AgPS3 (C2/m), (010)-oriented surface, film thickness 13.5 Å / RPBE / electron affinity (EA): 3.67 eV
BiSbSe3 (R3m), isolated sheet, layer number N = 1 / PBE+D3(BJ) (remark: doubtful) / electron affinity (EA): 4.95 eV
AlGa5Te3Se3, isolated sheet / DFT-LDA (remark: doubtful) / electron affinity (EA): 3.64 eV
ordered Ga0.2Al0.8As (R3m), (11-20)-oriented surface, film thickness 8.1 Å / PBE+D3(BJ) / electron affinity (EA): 4.17 eV
CaBiS2F (P4/nmm), isolated sheet, layer count 2 / r²SCAN+D3(BJ)-ATM / electron affinity (EA): 4.21 eV
In2AlPAs2 (Cm), (010)-oriented surface, film thickness 4.2 Å / r²SCAN / electron affinity (EA): 3.53 eV
MgHgI4 (P21/m), sheet, 2 layers / MS2 / electron affinity (EA): 4.31 eV
ordered Cs0.5Rb0.5Cl (P-3m1), (10-10)-oriented surface, film thickness 8.0 Å / GGA-PBEsol / electron affinity (EA): 1.71 eV
BiSbSeTe2, neutral vacant Te site (Va(Te)) (next to 3 Sb) in a sheet, calculated in a cell of 35 atoms / GGA-PBE / electron affinity (EA): 4.26 eV
GaAl2N3 (P3m1), (11-20)-oriented surface, film thickness 6.2 Å / PBE+D3 / electron affinity (EA): 3.49 eV
lithium gallium sulfide (R3m), (11-20)-oriented surface, film thickness 5.4 Å / GGA-PBE / electron affinity (EA): 3.77 eV
In3P2Sb (Imm2), (010)-oriented surface, film thickness 12.9 Å / HSE / electron affinity (EA): 3.81 eV
WMoSe2Te2 (Cm), isolated sheet, layer count 2 / rev-vdW-DF2 / electron affinity (EA): 4.07 eV
antimony tribromide (R-3), isolated sheet, layer count 4 / r²SCAN+D4 / electron affinity (EA): 3.93 eV
ordered In0.5Ga0.5Sb (P3m1), (11-20)-oriented surface, film thickness 9.1 Å / HSE / electron affinity (EA): 3.65 eV
HfSn2S6 (C2/m), isolated sheet, layer number N = 1 / PBE+D3(BJ) / electron affinity (EA): 5.56 eV